Simulation summary

* fluorinated (-111) facet of m-HfO₂ carrying 18.3 F per nm², recoil ejection of F from the surface, kick along the outward normal to the F atom, which has 2 F-Hf bonds to the surface and lies 0.78 Å below the highest atom, 1.31 nm² cell at 0 K: PBEsol on r2SCAN geometries (remark: not checked against measurements) vertical dissociation energy for removing a neutral fluorine atom at fixed geometry 7.49 eV
* Si(111), with one H on each top Si atom, then modified (added H: 3.5 per nm²), recoil ejection of SiH2 from the surface, kick along the outward normal to the group SiH2 as a whole, which has 2 Si-Si bonds to the surface and whose Si lies 0.94 Å below the highest atom, 1.15 nm² cell at 0 K: r2SCAN+rVV10 on r2SCAN geometries (remark: the same calculation in r2SCAN missed its lab check on differences between elements' cohesive energies) unrelaxed removal energy of neutral SiH₂ (all atoms fixed) 5.14 eV
* fluorinated MgO(111), with 13.1 bridging F per nm², recoil ejection of MgF from the surface, kick along the outward normal to the group MgF as a whole with ligands that it shared with its neighbours, which has 3 Mg-O, 2 Mg-F and 2 F-Mg bonds to the surface and whose Mg lies 0.96 Å below the highest atom, 0.91 nm² cell at 0 K: HSE06 on r2SCAN geometries (remark: not checked against measurements) unrelaxed removal energy of neutral MgF (all atoms fixed) 10.97 eV
* initially clean Cu(111) with 1.5 F atoms added per nm², recoil ejection of CuF from the surface, kick along the outward normal to the group CuF as a whole with ligands that it shared with its neighbours, which has 9 Cu-Cu and 2 F-Cu bonds to the surface and whose Cu lies 1.40 Å below the highest atom, 0.66 nm² cell at 0 K: r2SCAN+rVV10 on r2SCAN geometries (remark: the same calculation in r2SCAN missed its lab check on differences between elements' cohesive energies) unrelaxed removal energy of neutral CuF (all atoms fixed) 5.56 eV
* α-cristobalite SiO2(101) with 4.9 single silanols per nm², then modified (added HCl: 0.6 per nm²), recoil ejection of Cl from the surface, kick along the outward normal to the Cl atom, which has 1 Cl-Si bond to the surface and lies 1.59 Å below the highest atom, 1.63 nm² cell at 0 K: RPBE on r2SCAN geometries (remark: not checked against measurements) vertical dissociation energy for removing a neutral chlorine atom at fixed geometry 4.67 eV
* initially bare TiN(100), then modified (added Cl: 1.4 per nm²), recoil ejection of Cl from the surface, kick along the outward normal to the Cl atom, which has 1 Cl-Ti bond to the surface and is outermost, 0.71 nm² cell at 0 K: PBEsol on r2SCAN geometries (remark: not checked against measurements) vertical dissociation energy for removing a neutral chlorine atom at fixed geometry 4.52 eV
* a-Si₃N₄ with F and NH (rearranged structure), recoil ejection of H from the surface, kick along the outward normal to the H atom, which has 1 H-N bond to the surface and is outermost, 1.16 nm² cell at 0 K: PBEsol on r2SCAN geometries (remark: not checked against measurements; a learned potential made the glass) vertical dissociation energy for removing a neutral hydrogen atom at fixed geometry 5.22 eV
* Si0.5Ge0.5(100)-(2×1), with one H on each dimer atom, then modified (added HCl: 4.9 per nm²), recoil ejection of Cl from the surface, kick along the outward normal to the Cl atom, which has 1 Cl-Si bond to the surface and is outermost, 1.22 nm² cell at 0 K: DFT-r2SCAN (remark: not checked against measurements) vertical dissociation energy for removing a neutral chlorine atom at fixed geometry 4.44 eV
* chlorine-terminated germanium (111) surface with one Cl on each topmost atom, recoil ejection of Cl from the surface, kick along the outward normal to the Cl atom, which has 1 Cl-Ge bond to the surface and is outermost, 1.25 nm² cell at 0 K: r2SCAN+rVV10 on r2SCAN geometries (remark: the same calculation in r2SCAN missed its lab check on differences between elements' cohesive energies) vertical dissociation energy for removing a neutral chlorine atom at fixed geometry 3.63 eV
* rearranged form of amorphous InGaZnO4 with OH, recoil ejection of Ga(OH) from the surface, kick along the outward normal to the group Ga(OH) as a whole, which has 3 Ga-O bonds to the surface and whose Ga lies 2.48 Å below the highest atom, 1.16 nm² cell at 0 K: HSE06 on r2SCAN geometries (remark: not checked against measurements; a learned potential made the glass) unrelaxed removal energy of neutral Ga(OH) (all atoms fixed) 8.88 eV